orthorhombic ScNiRu (space group Imma, no. 74)
functional: r²SCAN
distance between nearest nickel atoms: 2.45 angstrom
distance between nearest ruthenium atoms: 2.48 angstrom
shortest Sc–Ru bond length: 2.90 angstrom

cubic LaMgIn2 (space group Fm-3m, no. 225)
functional: r²SCAN
ε_1 at 633 nm: -10
imaginary part of the dielectric constant at a wavelength of 633 nm: 17

triclinic C12H12AgN3O5 (space group P-1, no. 2)
functional: r2SCAN+rVV10
elastic modulus c45: -5.5 GPa
elastic modulus c46: 0.7 GPa
elastic modulus c56: -3.6 GPa

triclinic BaBi6O4(PO4)4 (space group P-1, no. 2)
functional: r²SCAN
electron effective mass m*: 1.40 m₀